Calculated properties

Calculations on a surface Zn atom (bonded to 2 O and F, and to F of the adsorbate; 2.6 Å below the adsorbate-free surface's top heavy atom) beside reacted MoF6 (split into F5MoO (with O from the slab, on Zn) and F (on Zn)) on fluorinated wurtzite ZnO(10-10), with 11.9 F per nm² (coverage 0.75 per nm²) with HSE06 ΔSCF on r²SCAN+rVV10 geometries (remark: its lab check passed, but had no case like this; the surface is metastable, as it has a lower form; its calibration, in a metal, may not carry over; other products may be lower) yield a Zn 2p3/2 core-level binding energy (CLBE, from the surface's pre-adsorption vacuum level, aligned to one measured peak) of 1028.79 eV.